Formula & Symmetry & System & Theory & Remark & Ionization potential [eV] & experiment \\
\hline
MoTe$_{2}$ (molybdenum(IV) telluride) & P$\bar{6}$m2 & nanosheet, thickness of 2 layers & TASK & - & 4.80 & MoTe2 (P63/mmc): ionisation energy = 4.9 eV ((0001) face, photoemission) \\
Pb4Cd2Se5Te & P-3m1 & (10-10) surface, 11.0 Å film & rVV10 & - & 5.20 & - \\
AlSiP3 & Pnma & (100) surface, 5.9 Å film & HSE & doubtful: the cells may differ in a second way, such as a distortion that only some of them made, so their differences needn't come from the stated change & 5.62 & - \\
In$_{2}$AlNAs$_{2}$ (11$\bar{2}$0) surface & P3m1 & 3.9 Å thick film & HSEsol & - & 5.98 & - \\
CaTlBr$_{3}$ & P2$_{1}$/m & nanosheet, 1 monolayer & HSE & - & 7.02 & - \\
matlockite-type PbFI & - & nanosheet, 1 monolayer & vdW-DF-cx & - & 6.67 & - \\
SbAlTe$_{3}$ (0 1 0) surface & P2$_{1}$/m & 4.0 Å thick film & HSE & - & 5.92 & - \\
Cs$_{4}$HgP$_{2}$ (11$\bar{2}$0) surface & R$\bar{3}$m & 9.2 Å thick film & r²SCAN & - & 2.35 & - \\